First-principles data

| Formula | Space group | Case | experiment | Method | Calculated E_gap [eV] |
|---|---|---|---|---|---|
| InAlSb2 | Pmm2 | - | - | DFT-HSE06 | 1.2 |
| zinc-blende InSb | F-43m | -1.2% uniaxial strain along [001] | unstrained InSb (sphalerite, F-43m): band gap = 0.17 eV (300 K, direct) | DFT-HSE06 | 0.3 |